First-principles data

crystal, symmetry, case, functional, remark, result
asymmetric 22.6° grain boundary (13 -11 3)/(7 13 -9) (Σ13) in CsCl-type NiAl, -, -, DFT-r2SCAN, -, V_exc per unit area 0.29 Å; minimum Al-Al distance 2.58 Å; minimum Al–Ni separation 2.25 Å; minimum Ni-Ni distance 2.34 Å
the reaction SiH4* → SiH3* + H* on Mo(110) precovered with 2.9 (CH3)3CN per nm², -, 1.75 nm² cell, harmonic transition-state theory on RPBE//rev-vdW-DF2, an adsorbed state may be short-lived, "lg(k_rev/s⁻¹) at 300 °C, site-normalised, unit coverages 6.2"
"Ru(0001), with a quarter layer of O in hcp hollows (2×2)", -, "C atom (bonded to 3 H and C) of intact adsorbed butanal, coverage 0.99 per nm²", r2SCAN ΔSCF on r2SCAN+rVV10 geometries, not checked against measurements, "core-level C 1s binding-energy shift (relative to C bonded to 3 H and C in gaseous butanal, after adding the adsorbate-free surface's work function) -1.05 eV; initial-state part of the C 1s shift (relative to C bonded to 3 H and C in gaseous butanal, after adding the adsorbate-free surface's work function) 0.76 eV; final-state (screening) part of the C 1s shift (relative to C bonded to 3 H and C in gaseous butanal, after adding the adsorbate-free surface's work function) -1.81 eV"
"HfO2:La,Al (Pbcn, cation fractions 6.25% La and 6.25% Al, compensating V_O on 3.12% of O sites)", -, "fully relaxed Hf28La2Al2O62 supercell, one special quasi-random structure", r2SCAN+rVV10, -, unit-cell volume per cation site 36.21 Å3
interstitial O in amorphous In-Ga oxide (In:Ga = 3:1), -, "at a site where it rests at charge 0 as a peroxide ion, with O bonded to Ga at 1.90 Å, In at 2.24 Å, In at 2.45 Å, and O bonded to In at 2.18 Å, In at 2.28 Å", HISS, "a learned potential made the glass; not checked against measurements, and a related check on crystals missed; a single hole may be bound too weakly; one site in one model", (0/−) thermodynamic transition level below the conduction band edge 0.18 eV; (−/2−) thermodynamic transition level below the conduction band edge 1.65 eV; (0/−) thermodynamic transition level above the valence band edge 3.03 eV; (−/2−) thermodynamic transition level above the valence band edge 1.56 eV
the gas-phase reaction Zn(NiPr2)2 → Zn(NHiPr)(NiPr2) + propene, -, -, CCSD(T)//PBE0-D3(BJ), not checked against measurements, ΔH_298K for the reaction 79.2 kJ/mol
"P42/nmc-phase Hf0.5Zr0.5O2 whose cation sites are 18.8% Ga and whose O sites are 4.69% vacant, the vacancies compensating the dopant", -, "fully relaxed Hf13Zr13Ga6O61 supercell, one special quasi-random structure", r2SCAN+rVV10, "the tetragonal cell is distorted, and is tetragonal only on average", average transverse effective charge Z*T of Ga 3.34 e; average transverse effective charge Z*T of Hf 5.13 e; average transverse effective charge Z*T of Zr 5.20 e; average transverse effective charge Z*T of O -2.53 e
cubic SrTiO3, -, Co interstitial, r2SCAN with HSE06 band edges + a hydrogenic model with r2SCAN's band mass, a lower state may be missing; less sure for a partly filled d or f shell; the host's gap is unsure, (+/0) thermodynamic transition level above the valence band edge 3.33 eV; (+/0) thermodynamic transition level below the conduction band edge 0.00 eV
Si–N bond cleavage by HF together with H3O⁺ in the silicon nitride cluster model Si(NHSiH3)2(NH2)-NH2 in aqueous solution, -, "3 further explicit waters, etchant at 1 mol/L, its parts already together, a second alternative to the lowest path found, associative path", LC-ωPBE-D3(BJ)/SMD//B3LYP-D4, "this method missed its lab check; rough, as a constrained structure stands in for a saddle; ωB97M-V's Si-N barriers are far below those from measured etch rates", "effective activation Gibbs energy at 25 °C (maximum rise above the lowest preceding minimum, reactants included) 45.2 kJ/mol"
the gas-phase addition MoO2I2 + SiH4 → MoH(O)(SiH3O)I2, -, -, r2SCAN-D4//ωB97X-D3(BJ), not checked against measurements, 298 K reaction enthalpy -48.5 kJ/mol
"dysprosium-doped ZrO2 in the polar Pca2_1 phase, Dy on 18.8% of cation sites with compensating V_O on 4.69% of O sites", -, "fully relaxed Zr26Dy6O61 supercell, one special quasi-random structure", HSE06 on r2SCAN+rVV10 geometries, not checked against measurements; the polar phase is strongly distorted; a more distorted form of the stress-free polar phase is lower; 4f levels left out, calculated Eg (counting any defect levels) 5.01 eV
"substrate-free Hf0.5Zr0.5O2 film with a thickness of 2 cation layers, cut parallel to the (100) plane of the polar Pca21 crystal", -, "c-axis polarization, plane-by-plane Hf/Zr alternation, top and bottom each with 2 × (2 F in place of one O) per 26 Å² cell", HSE06 on r2SCAN+rVV10 geometries, "not checked against measurements; rough, as the bare film leaves this phase", "oxygen-to-fluorine substitution energy of the bare film per O replaced by 2 F (reactant HF, byproduct H2O, negative if favorable) -1.866 eV"
α-cristobalite SiO2(101) with 4.9 single silanols per nm², -, "Sn atom (in C4H14N3Sn; bonded to 3 N, and to O of the surface) of the adsorbed product of the step O-Sn(NMe2)3* + NH3 → O-Sn(NH2)(NMe2)2* + HNMe2 (earlier: Sn(NMe2)4 binds at O-H and loses NMe2 as HNMe2), coverage 0.61 per nm²", PBEsol ΔSCF on r2SCAN+rVV10 geometries, "its lab check passed, but had no case like this; its calibration, in a metal, may not carry over; the product may have lower forms", BE(Sn 3d5/2) relative to E_vac of the surface prior to adsorption (single-line experimental calibration) 492.52 eV
"biaxially strained Cl-covered Si(001)-(2×1), ε = −1.5%", -, "reaction Ge (second layer) + Si (top layer) → Ge (top layer) + Si (second layer) (direct exchange between the top two layers; the two bonded atoms swap places directly, with no adatom or vacancy to help), 2.29 nm² surface cell", HSE06-D3(BJ)//r2SCAN+rVV10, not checked against measurements, energy barrier 3.68 eV; activation energy for the back reaction 3.35 eV
non-crystalline InGaZnO4 carrying 6.9 OH per nm² of surface, -, "surface Ga atom (bonded to 4 O, and to O of the adsorbate; 1.1 Å below the adsorbate-free surface's top heavy atom) beside the adsorbed product of the step O-WF5* + H2O → O-WF4(OH)* + HF (earlier: WF6 binds at O-H and loses F as HF), θ = 0.86 nm⁻²", HSE06 ΔSCF on r2SCAN+rVV10 geometries, "its lab check passed, but had no case like this; one small patch, and a learned potential made the glass; the surface is metastable, as it has a lower form; the product may have lower forms", Ga 2p3/2 CLS relative to the substrate component 0.66 eV
vitreous ZrO2, -, "reaction Zr-O + H2 → Zr-H + H-O of one molecule with one Zr-O bond, in the final state, for one site chosen for a low-lying TS (bond length 2.01 Å, attacked Zr neighbors: 7 O, leaving O neighbors: 2 Zr, Zr–O–Zr angle: 150°)", r2SCAN+rVV10, a learned potential made the glass; other bonds change too; the attacked bond doesn't fully break, distance of the departing oxygen atom from the attacked zirconium atom 2.22 Å; Zr–H distance (attacked atom to the molecule's attacking atom) 1.95 Å; attacking hydrogen–transferred hydrogen separation 2.13 Å; interatomic distance between the departing O and the migrating H 0.98 Å
"process e⁻ + SeCl(NH2) → SeCl + NH2⁻ (dissociative attachment, gas phase)", -, -, B2GP-PLYP-D3(BJ)//ωB97X-D3(BJ), not checked against measurements, thermochemical threshold Eth(0 K) 1.90 eV
tetragonal GeO2, -, "Sn-for-Ge substitution, neutral defect, directionally averaged", HSE06 (partly with r2SCAN force constants) + T-matrix and Boltzmann transport, the same calculation in r2SCAN missed its lab check, "lattice thermal conductivity κL (300 K, 1e17 defects/cm³) 52.5 W m⁻¹ K⁻¹; phononic thermal conductivity at 300 K with 1 × 10¹⁸ defects per cubic centimeter 52.4 W m⁻¹ K⁻¹; phononic thermal conductivity at 300 K with 1 × 10¹⁹ defects per cubic centimetre 51.5 W m⁻¹ K⁻¹; κL at 300 K with 1 × 10²⁰ defects/cm³ 45.8 W m⁻¹ K⁻¹; phonon heat conductivity for 1 × 10²¹ defects per cubic centimeter at 300 K 29.0 W m⁻¹ K⁻¹"
two-atom system of uncharged Ru and W in free space, -, "lowest state found, referenced to the free atoms", scalar-relativistic Hartree-Fock, "not checked against measurements; lacks spin-orbit coupling, which matters here", pair potential V(r) at r = 1.8 Å 5.077 eV; pair potential V(r) at r = 2 Å 2.456 eV
monoclinic (P21/c) Hf0.5Zr0.5O2 with Al on 12.5% of the cation sites and Ta on 12.5% of the cation sites, -, "stress-free, one quasi-random Hf12Zr12Al4Ta4O64 cell", DFT-PBEsol, not checked against measurements, minimum pseudocubic lattice parameter 5.050 Å; intermediate pseudo-cubic cell parameter 5.087 Å; pseudocubic long-axis length 5.273 Å
the gas-phase dissociative electron attachment e⁻ + InH2(OSiMe3) → InH2⁻ + OSiMe3, -, -, ωB97M-V//ωB97X-D3(BJ), not checked against measurements, thermochemical threshold Eth(0 K) 2.76 eV
gas-phase reaction InMe2(iPr) → InHMe2 + propene, -, -, CCSD(T)//PBE0-D3(BJ), not checked against measurements, "ΔH‡ (298 K), one step 149.7 kJ/mol"
the reaction H2O* + F* → HF* + OH* on Cu(111), -, -, harmonic transition-state theory on RPBE//rev-vdW-DF2, -, "lg(k_rev/s⁻¹) at 300 °C, site-normalised, unit coverages 12.3"
amorphous In-Ga-Zn oxide (In:Ga:Zn = 4:1:1), -, "Ga atom (bonded to 6 O; 2.44 Å from the defect) at interstitial H (charge +1; as a hydroxyl; nearest metals Ga at 2.4 Å, In at 2.6 Å, In at 2.6 Å, In at 2.9 Å and Ga at 3.2 Å)", DFT-r2SCAN, such values missed their lab check; a learned potential made the glass, ⁷¹Ga C_Q 5.2 MHz; EFG tensor asymmetry 0.29
Si-I, -, "pair made of a Zn substitutional and the O interstitial, defect charge of 0", DFT-r2SCAN, such values missed their lab check; one k-point can split like atoms by about 0.3 eV; the frozen core may make Si's shifts 10 to 20% too large, "initial-state Si 2p core-level shift (CLS) in binding energy vs. pristine bulk, mean over 2 atoms 6.2 Å from the defect centre -0.13 eV"
"ionizing electron–Mo(CO)5(OH2) collision in the gas phase that yields the Mo(CO)4(OH2) cation, a neutral CO fragment and 2 free electrons", -, -, r2SCAN-D4//ωB97X-D3(BJ), not checked against measurements, thermochemical threshold Eth(0 K) 9.24 eV
B4C, "Cm, No. 8", P interstitial, DFT-r2SCAN, the spin is unsure; a lower state may be missing; this charge state isn't settled, "P site-projected magnetic moment inside the PAW augmentation sphere, defect charge +2 0.01 μ_B; P site-projected magnetic moment inside the PAW augmentation sphere, defect charge 0 0.04 μ_B"
"MgO(111) (hydroxylated, bridging OH: 13.1 nm⁻²)", -, "Al atom (bonded to 3 Cl, and to 3 O of the surface) of intact adsorbed AlCl3, θ = 1.09 nm⁻²", HSE06 ΔSCF on r2SCAN+rVV10 geometries, not checked against measurements, ΔEB(Al 2p3/2) relative to Al bound to 3 Cl in AlCl3(g) -5.48 eV
SiHMe3 adsorbed on amorphous Si3N4 with 4.3 NH2 and 4.3 NH per nm², -, "coverage 0.86 per nm², intact", r2SCAN+rVV10, "one small patch, and a learned potential made the glass; the surface is metastable, as it has a lower form; at best metastable, as a reacted form is lower in r2SCAN+rVV10", "Q_Bader(adsorbate), net -0.02 e; change in vacuum level on adsorption 0.28 eV"
reaction W((CH3)3CN)(N(CH3)2)* → W((CH3)3CN)* + N(CH3)2* on Si-terminated tetragonal WSi2(112), -, -, harmonic transition-state theory on RPBE//rev-vdW-DF2, -, "log₁₀ of the forward rate constant kf (s⁻¹) at 200 °C 10.8; log₁₀ of the forward rate constant kf (s⁻¹) at 300 °C 11.2; log₁₀ of the forward rate constant kf (s⁻¹) at 400 °C 11.6; lg(k_rev/s⁻¹) at 300 °C, site-normalised, unit coverages 4.9"
"Ge-substituted β-Ga2O3 (C2/m, Ge on Ga sites, Ge/(Ge+Ga) = 4.17 at.%, 1.6×10²¹ cm⁻³)", -, "neutral dopants periodically arranged on Cs sites with 4-fold oxygen coordination, undoped lattice constants from r2SCAN, SOC omitted", LAK on r2SCAN geometries, not checked against measurements, calculated forbidden energy gap of the dopant-free host 3.243 eV
single W vacancy at the bcc-W(310) surface, -, unreconstructed surface, DFT-PBEsol, not checked against measurements, "formation energy, with the bulk as the reference state 0.29 eV"